Computed values

SiHI2 adsorbed on Si-terminated PtSi(011) (axes b < a < c) precovered with 4.4 PF3 per nm², 1.58 nm² cell by RPBE//rev-vdW-DF2 (remark: the same calculation in rev-vdW-DF2 missed its lab check on clean surfaces; the layer rearranges into a lower form than its reference; an adsorbed state may be short-lived; the search may have missed a lower arrangement of the layer) -> formation energy referenced to gas-phase HI, SiH<sub>4</sub> and H<sub>2</sub> -0.45 eV, adsorption energy relative to that on the clean surface (positive = destabilized) 1.41 eV
product complex of the gas-phase abstraction Ti(N(CH3)2)2Cl2 + NH2 → Ti(CH3NCH2)(N(CH3)2)Cl2 + NH3, doublet by ωB97X-D3(BJ) -> C–H distance (bond broken in the reaction) 3.24 angstrom, MBO of the C–H bond that breaks in the reaction 0.00, N-H internuclear distance for the bond formed in going from reactants to products 1.01 angstrom, N–H Mayer BO (bond made in the reaction) 0.96